Simulation summary

The neutral copper vacancy (V(Cu)) in Y3Cu2Ga9 (C2/m, monoclinic) (28-atom cell, chemical potentials of the pure elements) was studied in r2SCAN, where its formation energy E_f equals 0.6 eV.